DFT results

Sr$_2$Ga$_2$Al$_2$TeS$_7$ (Cm), +1.2% [100] uniaxial strain by PBEsol+D3(BJ) -> theoretical band gap 2.7 eV
VCr$_3$B$_2$ (vanadium chromium boride) (Fmm2) by r²SCAN -> density of states within about 0.4 eV of the Fermi level 0.711 states/eV per atom, highest zone-centre vibration of the computed cell 685.8 cm⁻¹
Zr4AsN2S (P-6m2) by MACE-MPA-0 (machine-learned potential) -> elastic constant C44 100.1 GPa, Poisson's ratio (Hill average) 0.268, longitudinal speed of sound in a polycrystal 6.267 km/s, transverse speed of sound in a polycrystal 3.530 km/s, elastic Debye temperature 466.9 K
CaNiAlSi$_2$ (calcium nickel aluminum silicide) (I-4m2) by HSE -> density of states within about 0.2 eV of the Fermi level 0.191 states/eV per atom, shear modulus (Hill average) 64.34 GPa, Young's modulus (Hill average) 159.2 GPa, elastic constant C11 171.2 GPa, elastic constant C12 53.97 GPa, elastic constant C13 60.36 GPa
Zr$_2$Au$_3$ intermetallic (P4/nmm) by r²SCAN -> density of states within about 0.2 eV of the Fermi level 0.424 states/eV per atom
V$_2$Pd$_5$Pt intermetallic (I4/mmm) by GGA-PBEsol -> density of states within about 0.4 eV of the Fermi level 1.008 states/eV per atom, spin polarisation near the Fermi level 73.32 %, shear modulus (Hill average) 100.9 GPa, Young's modulus (Hill average) 263.0 GPa, highest zone-centre vibration of the computed cell 252.4 cm⁻¹, largest spin moment on one atom 1.312 μB
Sr$_4$As$_2$HBr (R-3m) by r²SCAN -> lowest optical phonon at the zone centre (negative if imaginary) 38.33 cm⁻¹, mean electronic relative permittivity 5.478, long-wavelength refractive index (mean over directions) 2.341
Zr4CuSnC2 (P-6m2) by GGA-PBEsol -> theoretical band gap 0.0 eV
YBiO$_4$ (yttrium bismuth oxide) (C2/c) by GGA-PBEsol -> mean electron effective mass 0.31 m_e
SrIr$_2$In$_2$ intermetallic (I4/mmm) by r²SCAN -> resistivity times mean free path, ρλ (along c) 13.83 10⁻¹⁶ Ω m²
AuSn intermetallic (P2$_1$/m) by PET-OMat-S (machine-learned potential) -> formation energy -0.2 eV/atom; vs measured: AuSn (nickel arsenide structure, P63/mmc): formation enthalpy -31 kJ/mol, or -0.16 eV/atom
SrHfV$_2$O$_8$ (strontium hafnium vanadium oxide) (C2/m), uniaxial [001] strain of +1.5%, laterally clamped by GGA-PBEsol -> static dielectric constant 14